First-principles data

bct elemental tin (I4/mmm), initialized in the I4/mmm phase; MACE-MPA-0 (machine-learned potential); energy relative to the β-tin structure 33.41 meV/atom